Simulation summary

intermetallic Sc₂MgRh [P4/mmm, #123] by r2SCAN meta-GGA -> zz component of the Sc electric-field-gradient tensor in its principal axis system 0.85 ×10²¹ V/m², EFG asymmetry parameter η at the Sc site 0.00, magnitude of the Sc quadrupole coupling constant 4.52 MHz, position of the highest-frequency peak in the scandium NQR spectrum 0.969 MHz, zz component of the Mg electric-field-gradient tensor in its principal axis system 0.48 ×10²¹ V/m², EFG asymmetry parameter η at the Mg site 0.00
InSnSb (indium tin antimonide) [P6₃mc, #186] by r²SCAN+rVV10 -> zz component of the Sb electric-field-gradient tensor in its principal axis system 1.13 ×10²¹ V/m², EFG asymmetry parameter η at the Sb site 0.00, magnitude of the Sb quadrupole coupling constant 14.9 MHz, position of the highest-frequency peak in the antimony NQR spectrum 4.47 MHz
intermetallic Mg₈AuGa₂ [C2/m, #12] by r2SCAN meta-GGA -> zz component of the Ga electric-field-gradient tensor in its principal axis system 2.50 ×10²¹ V/m², EFG asymmetry parameter η at the Ga site 0.78, magnitude of the Ga quadrupole coupling constant 10.4 MHz, position of the highest-frequency peak in the gallium NQR spectrum 5.68 MHz
C₁₈H₁₇BrO₂S [P1̄, #2] by r²SCAN+rVV10 -> zz component of the S electric-field-gradient tensor in its principal axis system -19.6 ×10²¹ V/m², EFG asymmetry parameter η at the S site 0.15, magnitude of the S quadrupole coupling constant 32.9 MHz, position of the highest-frequency peak in the sulfur NQR spectrum 16.5 MHz, zz component of the Br electric-field-gradient tensor in its principal axis system 72.0 ×10²¹ V/m², EFG asymmetry parameter η at the Br site 0.17
Y₅BTe₄ [I4, #79] by r²SCAN+rVV10 -> zz component of the B electric-field-gradient tensor in its principal axis system 0.77 ×10²¹ V/m², EFG asymmetry parameter η at the B site 0.00, magnitude of the B quadrupole coupling constant 0.754 MHz, position of the highest-frequency peak in the boron NQR spectrum 0.377 MHz, zz component of the Te electric-field-gradient tensor in its principal axis system 5.33 ×10²¹ V/m², EFG asymmetry parameter η at the Te site 0.15
intermetallic Li₄Rh₂TlIn [P4̄m2, #115] by r2SCAN meta-GGA -> zz component of the Rh electric-field-gradient tensor in its principal axis system 0.11 ×10²¹ V/m², EFG asymmetry parameter η at the Rh site 0.78, zz component of the In electric-field-gradient tensor in its principal axis system 0.14 ×10²¹ V/m², EFG asymmetry parameter η at the In site 0.00, magnitude of the In quadrupole coupling constant 2.57 MHz, position of the highest-frequency peak in the indium NQR spectrum 0.429 MHz
intermetallic Ca₄CuGa₃ [Pmm2, #25] by r2SCAN meta-GGA -> zz component of the Cu electric-field-gradient tensor in its principal axis system -4.66 ×10²¹ V/m², EFG asymmetry parameter η at the Cu site 0.80, magnitude of the Cu quadrupole coupling constant 24.8 MHz, position of the highest-frequency peak in the copper NQR spectrum 13.7 MHz
C₁₂H₁₅ClN₂OS [P1̄, #2] by r²SCAN+rVV10 -> zz component of the O electric-field-gradient tensor in its principal axis system 16.0 ×10²¹ V/m², EFG asymmetry parameter η at the O site 0.90, magnitude of the O quadrupole coupling constant 9.89 MHz, position of the highest-frequency peak in the oxygen NQR spectrum 2.66 MHz, zz component of the S electric-field-gradient tensor in its principal axis system -20.5 ×10²¹ V/m², EFG asymmetry parameter η at the S site 0.87
Mg2RhIn2 [Ibam] by r2SCAN meta-GGA -> zz component of the Mg electric-field-gradient tensor in its principal axis system -1.63 ×10²¹ V/m², EFG asymmetry parameter η at the Mg site 0.51, magnitude of the Mg quadrupole coupling constant 7.87 MHz, position of the highest-frequency peak in the magnesium NQR spectrum 2.25 MHz, zz component of the Rh electric-field-gradient tensor in its principal axis system -7.81 ×10²¹ V/m², EFG asymmetry parameter η at the Rh site 0.43
RhSBr [F-43m] by r2SCAN meta-GGA -> zz component of the Br electric-field-gradient tensor in its principal axis system -10.9 ×10²¹ V/m², EFG asymmetry parameter η at the Br site 0.00, magnitude of the Br quadrupole coupling constant 81.6 MHz, position of the highest-frequency peak in the bromine NQR spectrum 40.8 MHz
ordered RuTe₀.₅Se₁.₅ [Pm, #6] by r²SCAN+rVV10 -> zz component of the Te electric-field-gradient tensor in its principal axis system -16.0 ×10²¹ V/m², EFG asymmetry parameter η at the Te site 0.02
Sr2Rh6As5 [I4/mmm] by r2SCAN meta-GGA -> zz component of the Sr electric-field-gradient tensor in its principal axis system -2.87 ×10²¹ V/m², EFG asymmetry parameter η at the Sr site 0.00, magnitude of the Sr quadrupole coupling constant 21.1 MHz, position of the highest-frequency peak in the strontium NQR spectrum 3.52 MHz
BaSr4U3O14 [Cmce] by r2SCAN meta-GGA -> zz component of the Ba electric-field-gradient tensor in its principal axis system 11.3 ×10²¹ V/m², EFG asymmetry parameter η at the Ba site 0.33, magnitude of the Ba quadrupole coupling constant 64.5 MHz, position of the highest-frequency peak in the barium NQR spectrum 32.8 MHz
La₂PdAl₆Si₄ (lanthanum palladium aluminum silicide) [R3̄m, #166] by r2SCAN meta-GGA -> zz component of the La electric-field-gradient tensor in its principal axis system 0.82 ×10²¹ V/m², EFG asymmetry parameter η at the La site 0.00, magnitude of the La quadrupole coupling constant 4.09 MHz, position of the highest-frequency peak in the lanthanum NQR spectrum 0.876 MHz
La₃Ru₂B₂N₃ [I4/mmm, #139] by r2SCAN meta-GGA -> zz component of the Ru electric-field-gradient tensor in its principal axis system 8.99 ×10²¹ V/m², EFG asymmetry parameter η at the Ru site 0.00, magnitude of the Ru quadrupole coupling constant 100 MHz, position of the highest-frequency peak in the ruthenium NQR spectrum 30.0 MHz, zz component of the B electric-field-gradient tensor in its principal axis system -1.41 ×10²¹ V/m², EFG asymmetry parameter η at the B site 0.00
HfZrS (hafnium zirconium sulfide) [P3m1, #156] by r2SCAN meta-GGA -> zz component of the Hf electric-field-gradient tensor in its principal axis system -2.63 ×10²¹ V/m², EFG asymmetry parameter η at the Hf site 0.00, magnitude of the Hf quadrupole coupling constant 214 MHz, position of the highest-frequency peak in the hafnium NQR spectrum 46.0 MHz, zz component of the Zr electric-field-gradient tensor in its principal axis system -1.07 ×10²¹ V/m², EFG asymmetry parameter η at the Zr site 0.00
CuSn₂TeS₃ [R3̄m, #166] by r²SCAN+rVV10 -> zz component of the S electric-field-gradient tensor in its principal axis system -4.87 ×10²¹ V/m², EFG asymmetry parameter η at the S site 0.38, magnitude of the S quadrupole coupling constant 8.17 MHz, position of the highest-frequency peak in the sulfur NQR spectrum 4.18 MHz
La₂CrO₅ (lanthanum chromium oxide) [Pnma, #62] by r²SCAN+U -> zz component of the Cr electric-field-gradient tensor in its principal axis system 7.37 ×10²¹ V/m², EFG asymmetry parameter η at the Cr site 0.58, magnitude of the Cr quadrupole coupling constant 26.7 MHz, position of the highest-frequency peak in the chromium NQR spectrum 14.1 MHz
C26H26Br2O2P2 [P-1] by r²SCAN+rVV10 -> zz component of the Br electric-field-gradient tensor in its principal axis system 11.1 ×10²¹ V/m², EFG asymmetry parameter η at the Br site 0.41, magnitude of the Br quadrupole coupling constant 83.1 MHz, position of the highest-frequency peak in the bromine NQR spectrum 42.7 MHz
YClF2 [Cmcm] by r2SCAN meta-GGA -> zz component of the Y electric-field-gradient tensor in its principal axis system 8.15 ×10²¹ V/m², EFG asymmetry parameter η at the Y site 0.07, zz component of the Cl electric-field-gradient tensor in its principal axis system -7.88 ×10²¹ V/m², EFG asymmetry parameter η at the Cl site 0.80, magnitude of the Cl quadrupole coupling constant 15.6 MHz, position of the highest-frequency peak in the chlorine NQR spectrum 8.57 MHz
Ca4V2O9 [P-3c1] by r2SCAN meta-GGA -> zz component of the V electric-field-gradient tensor in its principal axis system 1.29 ×10²¹ V/m², EFG asymmetry parameter η at the V site 0.00, magnitude of the V quadrupole coupling constant 1.62 MHz, position of the highest-frequency peak in the vanadium NQR spectrum 0.348 MHz
RbK2Cu2F7 [I4/mmm] by r²SCAN+U -> zz component of the Rb electric-field-gradient tensor in its principal axis system 0.085 ×10²¹ V/m², EFG asymmetry parameter η at the Rb site 0.00, magnitude of the Rb quadrupole coupling constant 0.274 MHz, position of the highest-frequency peak in the rubidium NQR spectrum 0.137 MHz, zz component of the K electric-field-gradient tensor in its principal axis system -0.97 ×10²¹ V/m², EFG asymmetry parameter η at the K site 0.00
MgFeTiO₄ (magnesium iron titanium oxide) [P4₁, #76] by r²SCAN+U -> zz component of the Ti electric-field-gradient tensor in its principal axis system 1.31 ×10²¹ V/m², EFG asymmetry parameter η at the Ti site 0.60, magnitude of the Ti quadrupole coupling constant 7.80 MHz, position of the highest-frequency peak in the titanium NQR spectrum 1.61 MHz
Sc₆PS₅ [C2/m, #12] by r2SCAN meta-GGA -> zz component of the P electric-field-gradient tensor in its principal axis system -0.11 ×10²¹ V/m², EFG asymmetry parameter η at the P site 0.53
intermetallic Zr₂Au₃Al₂ [C2/m, #12] by r2SCAN meta-GGA -> zz component of the Zr electric-field-gradient tensor in its principal axis system 0.83 ×10²¹ V/m², EFG asymmetry parameter η at the Zr site 0.26, magnitude of the Zr quadrupole coupling constant 3.54 MHz, position of the highest-frequency peak in the zirconium NQR spectrum 1.05 MHz, zz component of the Al electric-field-gradient tensor in its principal axis system 1.08 ×10²¹ V/m², EFG asymmetry parameter η at the Al site 0.73
ZrVO₄ (zirconium vanadium oxide) [I4₁md, #109] by r²SCAN+U -> zz component of the Zr electric-field-gradient tensor in its principal axis system 9.59 ×10²¹ V/m², EFG asymmetry parameter η at the Zr site 0.10, magnitude of the Zr quadrupole coupling constant 40.8 MHz, position of the highest-frequency peak in the zirconium NQR spectrum 12.2 MHz, zz component of the V electric-field-gradient tensor in its principal axis system 8.04 ×10²¹ V/m², EFG asymmetry parameter η at the V site 0.93
K₂YHfS₄ (potassium yttrium hafnium sulfide) [P2/m, #10] by r2SCAN meta-GGA -> zz component of the Y electric-field-gradient tensor in its principal axis system 1.67 ×10²¹ V/m², EFG asymmetry parameter η at the Y site 0.47, zz component of the Hf electric-field-gradient tensor in its principal axis system 2.94 ×10²¹ V/m², EFG asymmetry parameter η at the Hf site 0.67, magnitude of the Hf quadrupole coupling constant 240 MHz, position of the highest-frequency peak in the hafnium NQR spectrum 49.0 MHz
Sr₂IrPt₃Sb₄ (strontium iridium platinum antimonide) [P4̄m2, #115] by r2SCAN meta-GGA -> zz component of the Sr electric-field-gradient tensor in its principal axis system -0.59 ×10²¹ V/m², EFG asymmetry parameter η at the Sr site 0.47, magnitude of the Sr quadrupole coupling constant 4.36 MHz, position of the highest-frequency peak in the strontium NQR spectrum 0.714 MHz
Ni4Zn3Ga2 [C2/m] by r2SCAN meta-GGA -> zz component of the Ga electric-field-gradient tensor in its principal axis system 4.49 ×10²¹ V/m², EFG asymmetry parameter η at the Ga site 0.07, magnitude of the Ga quadrupole coupling constant 18.6 MHz, position of the highest-frequency peak in the gallium NQR spectrum 9.29 MHz
C₁₄H₁₆N₂O₅S [P1̄, #2] by r²SCAN+rVV10 -> zz component of the S electric-field-gradient tensor in its principal axis system -21.7 ×10²¹ V/m², EFG asymmetry parameter η at the S site 0.87, magnitude of the S quadrupole coupling constant 36.5 MHz, position of the highest-frequency peak in the sulfur NQR spectrum 20.4 MHz
Zr2TeSe2 [Immm] by r²SCAN+rVV10 -> zz component of the Zr electric-field-gradient tensor in its principal axis system -2.20 ×10²¹ V/m², EFG asymmetry parameter η at the Zr site 0.65, magnitude of the Zr quadrupole coupling constant 9.34 MHz, position of the highest-frequency peak in the zirconium NQR spectrum 2.62 MHz, zz component of the Te electric-field-gradient tensor in its principal axis system -18.1 ×10²¹ V/m², EFG asymmetry parameter η at the Te site 0.17
Ni₂UO₂(PO₄)₂ [C2/m, #12] by r²SCAN+U -> zz component of the Ni electric-field-gradient tensor in its principal axis system 5.69 ×10²¹ V/m², EFG asymmetry parameter η at the Ni site 0.28, magnitude of the Ni quadrupole coupling constant 22.3 MHz, position of the highest-frequency peak in the nickel NQR spectrum 11.3 MHz, zz component of the P electric-field-gradient tensor in its principal axis system -0.93 ×10²¹ V/m², EFG asymmetry parameter η at the P site 0.36